First-principles data

| Formula | Symmetry | Case | Method | Remark | Result | measured |
|---|---|---|---|---|---|---|
| full-Heusler Co2MnAl | - | - | r2SCAN | - | calculated band gap 0.00 eV | - |
| BaSrB2O5 | No. 125 | - | HSE06 | - | calculated band gap 6.10 eV | - |
| YZnPO | No. 166 | - | r2SCAN | - | E_form -2.09 eV atom⁻¹ | - |
| Mo2Ni3Si | No. 194 | - | r2SCAN | - | calculated band gap 0.00 eV | - |
| DyNi4B | No. 191 | - | r2SCAN | - | calculated density 9.36 g/cm³; decomposition energy ΔEd (compound minus competing phases) -23 meV per atom; density of states at the Fermi energy 0.37 per eV per atom | - |
| LaFeCrO6 | No. 149 | - | r2SCAN | - | largest atomic magnetic moment 2.11 Bohr magnetons; saturation magnetic polarisation Js 0.11 T | - |
| Co2MnSe3 | No. 119 | - | r2SCAN | - | E_form -0.50 eV atom⁻¹ | - |
| MnCl | Pm-3m | - | r2SCANh | - | calculated band gap 0.00 eV | - |
| LaMn2O6 | No. 162 | - | r2SCAN | - | E_form -2.41 eV atom⁻¹ | - |
| FeF3 | Pm-3m | - | r2SCAN+U | - | largest atomic magnetic moment 4.08 Bohr magnetons; saturation magnetic polarisation Js 0.00 T; FM stabilisation energy against the most favourable competing order -175 meV per magnetic atom | FeF3 (R-3c): saturation magnetisation = 0.004 T (300 K); FeF3 (pyrochlore, Fd-3m): ordered moment = 3.32 μB (for Fe, neutron diffraction) |
| TiFeCo2 | Fm-3m | - | r2SCAN | - | magnetic moment per atom 1.43 μ_B/atom | - |
| LaMnSiF | No. 125 | - | r2SCAN | - | calculated density 5.48 g/cm³; decomposition energy ΔEd (compound minus competing phases) 12 meV per atom; atomization energy per atom 5.08 eV atom⁻¹; density of states at the Fermi energy 0.41 per eV per atom | - |
| hexagonal MnNiGa | P63/mmc | - | r2SCAN | - | calculated density 7.82 g/cm³; decomposition energy ΔEd (compound minus competing phases) -29 meV per atom; atomization energy per atom 3.94 eV atom⁻¹; density of states at the Fermi energy 0.39 per eV per atom | - |
| NaMn2GaO4 | No. 7 | - | r2SCAN | - | calculated band gap 1.16 eV | - |
| LaMnRuO6 | No. 149 | - | r2SCAN | - | magnetic moment per atom 0.00 μ_B/atom | - |
| CsCl-type ZrOs | - | partner: sapphire(0001) | r2SCAN | - | r2SCAN-calculated adhesion work of the interface with (0001) sapphire 3.07 J/m² | - |
| Ca2NBr | R-3m | partner: Mg(0001) | PBEsol | - | PBEsol work of adhesion Wad of the interface with Mg(0001) 0.08 J/m²; Wad/W_coh with Mg(0001) (PBEsol) 0.060; interfacial energy γ_int against Mg(0001) from DFT-PBEsol 1.05 J/m² | - |
| CsMnCl4 | No. 123 | - | r2SCAN+U+rVV10 | - | in-plane strain for the best match to the ZnO(0001) substrate without symmetry breaking 1.7 %; minimum coincidence cell area A_min on ZnO(0001) for misfit up to 2% 24 Å²; in-plane strain for the best simple symmetry-conserving match to the nickel (001) substrate 1.7 %; ε_misfit on ZnO(0001) (best simple lattice match) 1.7 % | - |
| HfTiOs2P2 | No. 189 | - | r2SCAN | - | volume 14.4 Å³/atom | - |
| perovskite KCoF3 | Pm-3m | - | r2SCAN | - | calculated density 3.87 g/cm³; decomposition energy ΔEd (compound minus competing phases) -47 meV per atom; atomization energy per atom 4.26 eV atom⁻¹ | density = 3.82 g/cm³ (perovskite) |
| half-Heusler MnNiSb | - | - | r2SCAN | - | epitaxial strain on MgAl2O4(001) (best simple symmetry-preserving lattice match) 2.9 % | - |
| Mn2Ni3Ge | No. 139 | - | PBE | - | E_form -0.17 eV atom⁻¹ | - |
| Cr4O | C222 | - | r2SCAN | - | E_form -0.64 eV atom⁻¹ | - |
| hausmannite (trimanganese tetroxide) | - | - | r2SCAN+U | - | strain ε of the best symmetry-retaining coincidence lattice with Fe(001) 0.8 % | - |
| Fe5Co4Rh | No. 123 | - | r2SCAN | - | largest atomic magnetic moment 3.24 Bohr magnetons; saturation magnetic polarisation Js 2.33 T; magnitude of the spin polarisation of the Fermi-level density of states 42 %; FM stabilisation energy against the most favourable competing order 23 meV per magnetic atom | - |
| SrFe2As2 | I4/mmm | - | r2SCAN | - | calculated band gap 0.00 eV | - |
| Ag2FeF6 | No. 84 | - | r2SCAN+U | - | calculated density 4.83 g/cm³ | - |
| CaZn(CO3)2 | No. 122 | - | r2SCAN | - | calculated lowest direct bandgap 4.92 eV | - |
| Li2ThO3 | No. 15 | - | r2SCAN | the crystal is unstable | oxidative stability limit versus lithium 1.77 V; reduction potential vs. Li 0.11 V | - |
| Zn2NiCo2Se5 | C2221 | - | r2SCAN | - | calculated band gap 0.31 eV | - |
| LaMnFeO6 | No. 149 | - | r2SCAN | - | E_form -2.29 eV atom⁻¹ | - |
| SrH2SiO4 | I-42d | - | r2SCAN | - | calculated density 3.55 g/cm³; decomposition energy ΔEd (compound minus competing phases) 16 meV per atom; atomization energy per atom 5.24 eV atom⁻¹ | - |